DFT results

Mo2GaC MAX phase [P63/mmc, no. 194], N_C center, 25% N doping by PBEsol → length of lattice vector a 3.035 Å, c 13.02 Å, doped-site bond distance d_avg, averaged over the 6 nearest neighbours 2.080 Å, change in average atomic volume -0.057 %
barium silver arsenide (BaAgAs) [P63/mmc, no. 194], Va_As^× center, pure-element reservoirs, 24-atom supercell by LAK (remark: doubtful: it includes the strain energy of another functional's geometry) → formation energy 3.11 eV
lithium niobium bismuth oxide (Li2NbBiO6) [R-3, no. 148] by PBE → hole effective mass (harmonic mean over directions) 2.087 m_0, Voigt–Reuss–Hill shear modulus 74.20 GPa, Hill Young's modulus EH 184.2 GPa, elastic tensor component C11 217.2 GPa, elastic tensor component C12 53.09 GPa
barium metaantimonate(11-20) surface [P-31m, no. 162], d_slab = 8.1 Å by PBE → ionisation energy 6.91 eV
FeB-type LaSi [Pnma], (010) surface, 7.9 Å film by PBE+D4 → vacuum work function 2.88 eV
intermetallic Co3Pd [Pmm2, no. 25] by r²SCAN → D(E) averaged from about 0.4 eV below to about 0.4 eV above EF 0.786 states/eV per atom, spin polarization P close to the Fermi level -67.87 %, maximum site-projected spin moment 2.053 μB
nickel niobium sulfide (NiNb2S5) [Cmcm, no. 63], sheet, number of layers: 1 by PBE+D3(BJ) → cleaving energy 0.47 J m-2
SnGeS2Se2 [Pm] by PET-MAD-S 1.6 (machine-learned potential) (remark: doubtful: it includes the strain energy of another functional's geometry) → ΔEf -0.30 eV atom⁻¹
RhO2 [P42/mnm], (110) surface, 9.5 Å film by PBEsol → vacuum work function 6.48 eV
NaGaSSe [P3m1, no. 156] by PBE → Voigt–Reuss–Hill shear modulus 22.89 GPa, Hill Young's modulus EH 59.42 GPa, elastic tensor component C11 97.75 GPa, elastic tensor component C12 43.18 GPa, elastic tensor component C13 19.07 GPa, elastic tensor component C33 87.51 GPa
Al2PAs [R3m], (11-20) surface, 9.9 Å film by LDA → ionisation energy 5.54 eV
ZnCdSSe [I212121] by PET-OMat-S (machine-learned potential) → ΔEf -0.69 eV atom⁻¹